DFT results

When FrRbHfF6 (P63mc, hexagonal) is calculated with DFT-r2SCAN, the electronic dielectric permittivity εel (r2SCAN meta-GGA) is 2.15.
We ran Slack's formula on r²SCAN's elastic constants on AgNO3 (P21/m) and found that its lattice thermal conductivity at 300 K from the Slack model is 0.1 W/(m·K).